Computed values

the reaction MoO2F2* + Si* → MoO2F* + SiF* on Mo(110) by rev-vdW-DF2 (remark: this method missed its lab check) => activation barrier from the separately adsorbed reactants 0.41 eV
surface reaction SiH4* + F* → SiH3* + HF* on the Si-terminated NbSi2(10-12) surface by optB88-vdW//rev-vdW-DF2 (remark: the same calculation in rev-vdW-DF2 missed its lab check) => activation barrier from the separately adsorbed reactants 1.65 eV
the reaction Ru(acac)2* + H* → Ru(acac)* + Hacac* on Ru(0001), Hacac: acetylacetone (enol), acac: acetylacetonate by rev-vdW-DF2 (remark: this method missed its lab check; the saddle is only one stage's, and another may be higher; DFT didn't follow the whole path) => activation barrier from the separately adsorbed reactants 1.95 eV
CH2CHO* + O* → CH2CO* + OH* step on the (111) surface of Ir by r2SCAN+rVV10//rev-vdW-DF2 (remark: the same calculation in rev-vdW-DF2 missed its lab check; a lower path, on which other bonds change too, may exist) => activation barrier from the separately adsorbed reactants 1.51 eV
reaction Rh(CH2CHCHCH2)(Cp)* + O* → Rh(CH2CHCHCH)(Cp)* + OH* on Rh(111) by optB88-vdW//rev-vdW-DF2 (remark: the same calculation in rev-vdW-DF2 missed its lab check) => activation barrier from the separately adsorbed reactants 1.57 eV
reaction of adsorbed NH3 with adsorbed O to produce adsorbed NH2 and OH on the Mo/N-terminated (001) surface of β-Mo2N by r2SCAN+rVV10//rev-vdW-DF2 (remark: the same calculation in rev-vdW-DF2 missed its lab check; the program warned about an electronic state; a lower minimum lies just before the saddle) => activation barrier from the separately adsorbed reactants 0.15 eV